[r2SCAN+rVV10] amorphous SiO2 of low density, one Xe atom, at one cell's bottleneck, in a ring of 9 Si and 9 O atoms, centred 2.69 Å from the nearest atom of the undisturbed glass, closest contact Xe to O 3.06 Å (remark: the glass is a bond-switching model; the top is approximate, as no saddle converged): length of the hop over the barrier = 6.0 Å, largest net move of an atom of the glass in the hop over the barrier = 0.2 Å, barrier of that single hop from its shallower side (at coarser settings) = 0.22 eV, barrier of that single hop from its deeper side (at coarser settings) = 0.57 eV